First-principles data

substrate-free ultrathin HfO2 film (polar orthorhombic Pmn21 parent phase, (101) orientation, 6 cation layers), indexed on a 3.4 × 5.1 × 3.8 Å cell, 1×2 cell, with 1 × (O²⁻ added on the positive face and O²⁻ taken off on the negative face) per 52 Å² cell; r2SCAN on r2SCAN+rVV10 geometries (remark: not checked against measurements; includes the effect of the field from its faces' net charge; it may have no barrier to the lower form; only metastable); excess energy per surface area (mean of both faces, relative to the crystal) 1.912 J/m²; energy relative to the bulk monoclinic (P21/c) phase 644.8 meV per cation
Hf0.5Zr0.5O2:Gd (6.25 cat%) in the monoclinic P21/c phase with compensating V_O on 1.56% of sites, on a (001) polar-phase template at 0% epitaxial strain, in its own energetically favored orientation, one Hf15Zr15Gd2O63 quasirandom configuration; PBEsol (remark: not checked against measurements; 4f levels left out); computed band gap (counting any defect levels) 3.8 eV
the reaction IrF6* + AlCl3* → IrF5* + AlCl3F* on Al/Ir-terminated IrAl(110); harmonic transition-state theory on rev-vdW-DF2 (remark: this method missed its lab check on barriers; the surface itself rearranges; only an estimate, as no saddle converged); log10 of the forward rate constant in s⁻¹ (200 °C, per site at unit coverages) 6.3; log10 of the forward rate constant in s⁻¹ (300 °C, per site at unit coverages) 7.3; log10 of the forward rate constant in s⁻¹ (400 °C, per site at unit coverages) 8.0
benzotriazole adsorbed on Si(111), with one H on each top Si atom, associative (non-dissociative) adsorption at 0.87 nm⁻²; RPBE-D3//r2SCAN+rVV10 (remark: not checked against measurements); adsorption energy (negative if bound) -0.42 eV
Ru (P63/mmc), Br trapped at a vacancy; PBEsol on rescaled r2SCAN geometries (remark: not checked against measurements; the small cell strains the interstitial, raising its energy); log10 of the vacancies per host atom needed to trap half of the Br (100 °C) -120.5; log10 of the vacancies per host atom needed to trap half of the Br (400 °C) -67.5; log10 of the vacancies per host atom needed to trap half of the Br (800 °C) -43.0
amorphous In-Ga-Zn oxide (In:Ga:Zn = 1:3:6), O atom (bonded to 2 In, 1 Ga and 1 Zn at 1.87 to 2.19 Å), defect-free, quenched sample 3; HSE06 on r2SCAN geometries (remark: such values missed their lab check; a learned potential made the glass); quadrupole coupling C_Q of ¹⁷O -4.18 MHz
SiH3 adsorbed on Si-terminated IrSi(011) (axes b < a < c) precovered with 3.2 (Cp) per nm², surface cell area 1.57 nm²; r2SCAN+rVV10//rev-vdW-DF2 (remark: the same calculation in rev-vdW-DF2 missed its lab check on clean surfaces); formation energy (against SiH4(g) and H2(g)) -1.84 eV
amorphous indium gallium oxide with an atomic In:Ga ratio of 3:1, O atom (bonded to 3 In and 1 Ga; 3.80 Å from the defect) at an O vacancy (charge 0; the missing O was bonded to 3 In; nearest metals In at 1.7 Å, In at 2.0 Å, In at 2.1 Å, In at 3.7 Å and In at 3.7 Å); r²SCAN (remark: such values missed their lab check; a learned potential made the glass; the structure isn't a minimum in HSE06; it may ionize in a larger cell); quadrupole coupling C_Q of ¹⁷O 2.58 MHz; field-gradient asymmetry η 0.24